CuNiSbS3 in P2_12_12_1, orthorhombic, biaxial ε∥ = -1%, (001) plane
functional: r2SCAN meta-GGA
electron effective mass: 0.57 m₀

CsBe4As3 in P4/mmm, tetragonal
functional: AM05
electron effective mass: 0.36 m₀

Bi2WO6 in Aea2, +1% biaxial strain in the (100) plane
functional: HSE06 hybrid DFT
electron effective mass: 1.19 m₀

LiNbPtZn in F-43m
functional: r2SCAN meta-GGA
electron effective mass: 0.23 m₀

SrCaSCl2 in P2/m, monoclinic
functional: rVV10
electron effective mass: 0.70 m₀

C2Cl4N3P in Cmcm, orthorhombic
functional: r2SCAN+D3(BJ)
remark: doubtful
electron effective mass: 4.38 m₀

Cu6SnMoS8 in F-43m, cubic, +5.4% shear, axes [110] and [001]
functional: r2SCAN meta-GGA
electron effective mass: 0.22 m₀

ZrS3 in Cmcm, orthorhombic
functional: rev-vdW-DF2
electron effective mass: 0.74 m₀